Simulation summary

Crystal; Space group; System; Functional; Remark; Result
N2 Si1 Zn1; R-3m; (11-20) surface plane, 8.5 Å thick layer; GGA-PBEsol; -; specific surface energy 2.00 J m-2
Ga3AlN4; P-43m; neutral Ga-on-Al antisite, 32-atom cell, from the pure elements; WC; doubtful: it includes the strain energy of another functional's geometry; E_f 1.86 eV
Cd1 Mg2 S1 Se2; Cmc21; -; WC; -; calculated E_gap 1.99 eV
Al1 Ga1 P2; P3m1; (11-20) surface plane, 9.7 Å thick layer; GGA-PBE; -; "mean NN distance 2.351 Å; film thickness t from the outermost nuclear positions 8.108 Å; shortest interatomic distance 2.307 Å"
Al3 As1 Ga2 P4; Cm; neutral Ga vacancy (next to 3 As and 1 P), supercell size: 30 atoms; GGA-PBEsol; -; "average nearest-neighbor outward relaxation at the defect site -0.304 Å; displacement d_max of the most displaced host atom 0.351 Å"
ScGaN2; Pmc21; (010) surface, 11.8 Å film; GGA-PBEsol; -; specific surface energy 1.76 J m-2
As2 Ga4 In1 P3; Cm; -; PET-OMAD-S (machine-learned potential); -; atomic volume 22.1 Å³/atom
Ni1 Si1 Ti1; F-43m; (110) surface plane, 9.8 Å thick layer; GGA-PBE; -; conduction band minimum below the vacuum level 4.06 eV
Bi4 Ge1 Sn1 Te8; C2/m; 2D sheet, 2 layers thick; PBE0@PBE; -; calculated min. direct gap 1.414 eV
Ga3 O7 P1; R3m; neutral Li interstitial, vs. pure elements, 33 atoms/cell; DFT-LDA; -; E_f 0.32 eV
B2 PdCu; Pm-3m; (110) surface, 8.5 Å film; r²SCAN; -; work function Φ 5.07 eV
ScTaO4; P21; -; MACE-MPA-0 (machine-learned potential); -; "Hill shear modulus 93.44 GPa; aggregate Young's modulus Y (VRH) 243.1 GPa; max. Γ phonon freq. (computed cell) 792.4 1/cm"
Si3C; P3m1; -; DFT-LDA; -; "electronic density of states near the Fermi level (within about 0.2 eV) 0.217 states/eV per atom; average band velocity magnitude at EF 4.895 10⁵ m/s"
Ge1 In1 O7 Sc1 Si1; P1; -; SevenNet-0+D3(BJ) (machine-learned potential); -; atomic volume 12.4 Å³/atom
Ge1 Si1 Ti1; F222; (110) surface plane, 8.4 Å thick layer; SevenNet-0 (machine-learned potential); -; specific surface energy 1.32 J m-2
portlandite CaH2O2; -; 2D sheet, 3 layers thick; PBE+D3(BJ); -; conduction band minimum below the vacuum level 1.07 eV